Relaxed structures from a DFT study of WS2 (P63/mmc); 2H polytype, in shear on (0001) along [1-100]

They can include metastable forms, forms that only their symmetry keeps from distorting, and reference structures, such as a clean host or a free molecule. Many lattices were held, and may come from another functional.

The crystal (WS2), relaxed in r2SCAN+rVV10 with its shear strain held at 1.4% and its other strains free:
{"group": "C2/m", "cell": {"a": 5.492, "b": 3.17, "c": 12.486, "beta": 90.8}, "sites": [["S", "4i", 0.1631, 0.5, 0.6249], ["S", "4i", 0.1707, 0.5, 0.8751], ["W", "4i", 0.1664, 0.5, 0.25]]}

The crystal (WS2), relaxed in r2SCAN+rVV10 with its shear strain held at 3.5% and its other strains free:
{"group": "C2/m", "cell": {"a": 5.49, "b": 3.171, "c": 12.523, "beta": 92.0}, "sites": [["S", "4i", 0.1607, 0.5, 0.6252], ["S", "4i", 0.1798, 0.5, 0.8748], ["W", "4i", 0.1631, 0.5, 0.25]]}

The crystal (WS2), relaxed in r2SCAN+rVV10 with its shear strain held at 7% and its other strains free:
{"group": "C2/m", "cell": {"a": 5.489, "b": 3.172, "c": 12.624, "beta": 93.97}, "sites": [["S", "4i", 0.1725, 0.5, 0.6242], ["S", "4i", 0.2113, 0.5, 0.8722], ["W", "4i", 0.1415, 0.5, 0.2517]]}

The crystal (WS2), relaxed in r2SCAN+rVV10 with its shear strain held at 2.45% and its other strains free:
{"group": "C2/m", "cell": {"a": 5.491, "b": 3.171, "c": 12.503, "beta": 91.4}, "sites": [["S", "4i", 0.1616, 0.5, 0.625], ["S", "4i", 0.1749, 0.5, 0.8749], ["W", "4i", 0.1651, 0.5, 0.25]]}

The crystal (WS2), relaxed in r2SCAN+rVV10 with its shear strain held at 2.98% and its other strains free:
{"group": "C2/m", "cell": {"a": 5.491, "b": 3.171, "c": 12.514, "beta": 91.7}, "sites": [["S", "4i", 0.1613, 0.5, 0.1251], ["S", "4i", 0.1776, 0.5, 0.3748], ["W", "4i", 0.1639, 0.5, 0.7501]]}

The crystal (WS2), relaxed in r2SCAN+rVV10 with its shear strain held at 4.37% and its other strains free:
{"group": "C2/m", "cell": {"a": 5.49, "b": 3.171, "c": 12.548, "beta": 92.49}, "sites": [["S", "4i", 0.1613, 0.5, 0.1251], ["S", "4i", 0.1852, 0.5, 0.3743], ["W", "4i", 0.1601, 0.5, 0.7503]]}

The crystal (WS2), relaxed in r2SCAN+rVV10 with its shear strain held at 6.12% and its other strains free:
{"group": "C2/m", "cell": {"a": 5.49, "b": 3.171, "c": 12.596, "beta": 93.48}, "sites": [["S", "4i", 0.1664, 0.5, 0.1247], ["S", "4i", 0.2002, 0.5, 0.3731], ["W", "4i", 0.1501, 0.5, 0.7511]]}

The crystal (WS2), relaxed in r2SCAN+rVV10 with its shear strain held at 5.68% and its other strains free:
{"group": "C2/m", "cell": {"a": 5.49, "b": 3.171, "c": 12.591, "beta": 93.23}, "sites": [["S", "4i", 0.1637, 0.5, 0.6249], ["S", "4i", 0.195, 0.5, 0.8733], ["W", "4i", 0.1541, 0.5, 0.2509]]}

The crystal (WS2), relaxed in r2SCAN+rVV10 with its shear strain held at 5.25% and its other strains free:
{"group": "C2/m", "cell": {"a": 5.49, "b": 3.171, "c": 12.577, "beta": 92.99}, "sites": [["S", "4i", 0.1624, 0.5, 0.625], ["S", "4i", 0.1912, 0.5, 0.8736], ["W", "4i", 0.1566, 0.5, 0.2507]]}

The crystal (WS2), relaxed in rev-vdW-DF2 with its shear strain held at 1.4% and its other strains free:
{"group": "C2/m", "cell": {"a": 5.492, "b": 3.171, "c": 12.433, "beta": 90.8}, "sites": [["S", "4i", 0.163, 0.5, 0.6232], ["S", "4i", 0.1708, 0.5, 0.8768], ["W", "4i", 0.1664, 0.5, 0.25]]}

The crystal (WS2), relaxed in rev-vdW-DF2 with its shear strain held at 3.5% and its other strains free:
{"group": "C2/m", "cell": {"a": 5.491, "b": 3.171, "c": 12.472, "beta": 92.0}, "sites": [["S", "4i", 0.1609, 0.5, 0.1235], ["S", "4i", 0.1802, 0.5, 0.3765], ["W", "4i", 0.1628, 0.5, 0.75]]}

The crystal (WS2), relaxed in rev-vdW-DF2 with its shear strain held at 7% and its other strains free:
{"group": "C2/m", "cell": {"a": 5.49, "b": 3.173, "c": 12.578, "beta": 93.97}, "sites": [["S", "4i", 0.1724, 0.5, 0.1225], ["S", "4i", 0.2116, 0.5, 0.3737], ["W", "4i", 0.1414, 0.5, 0.7518]]}

The crystal (WS2), relaxed in rev-vdW-DF2 with its shear strain held at 2.45% and its other strains free:
{"group": "C2/m", "cell": {"a": 5.491, "b": 3.171, "c": 12.449, "beta": 91.4}, "sites": [["S", "4i", 0.1616, 0.5, 0.6233], ["S", "4i", 0.1751, 0.5, 0.8766], ["W", "4i", 0.165, 0.5, 0.25]]}

The crystal (WS2), relaxed in rev-vdW-DF2 with its shear strain held at 2.98% and its other strains free:
{"group": "C2/m", "cell": {"a": 5.491, "b": 3.171, "c": 12.46, "beta": 91.7}, "sites": [["S", "4i", 0.1612, 0.5, 0.1234], ["S", "4i", 0.1777, 0.5, 0.3765], ["W", "4i", 0.1639, 0.5, 0.7501]]}

The crystal (WS2), relaxed in rev-vdW-DF2 with its shear strain held at 4.37% and its other strains free:
{"group": "C2/m", "cell": {"a": 5.491, "b": 3.171, "c": 12.495, "beta": 92.49}, "sites": [["S", "4i", 0.1612, 0.5, 0.1234], ["S", "4i", 0.1854, 0.5, 0.3759], ["W", "4i", 0.1601, 0.5, 0.7504]]}

The crystal (WS2), relaxed in rev-vdW-DF2 with its shear strain held at 5.25% and its other strains free:
{"group": "C2/m", "cell": {"a": 5.491, "b": 3.172, "c": 12.522, "beta": 92.99}, "sites": [["S", "4i", 0.1627, 0.5, 0.1232], ["S", "4i", 0.1918, 0.5, 0.3753], ["W", "4i", 0.1562, 0.5, 0.7507]]}

The crystal (WS2), relaxed in rev-vdW-DF2 with its shear strain held at 6.56% and its other strains free:
{"group": "C2/m", "cell": {"a": 5.49, "b": 3.172, "c": 12.555, "beta": 93.72}, "sites": [["S", "4i", 0.1685, 0.5, 0.1228], ["S", "4i", 0.2051, 0.5, 0.3744], ["W", "4i", 0.1466, 0.5, 0.7514]]}

The crystal (WS2), relaxed in rev-vdW-DF2 with its shear strain held at 6.12% and its other strains free:
{"group": "C2/m", "cell": {"a": 5.49, "b": 3.172, "c": 12.546, "beta": 93.48}, "sites": [["S", "4i", 0.1664, 0.5, 0.1229], ["S", "4i", 0.2005, 0.5, 0.3746], ["W", "4i", 0.15, 0.5, 0.7512]]}

The crystal (WS2), relaxed in rev-vdW-DF2 with its shear strain held at 5.68% and its other strains free:
{"group": "C2/m", "cell": {"a": 5.49, "b": 3.172, "c": 12.533, "beta": 93.23}, "sites": [["S", "4i", 0.1643, 0.5, 0.1231], ["S", "4i", 0.1958, 0.5, 0.375], ["W", "4i", 0.1534, 0.5, 0.7509]]}
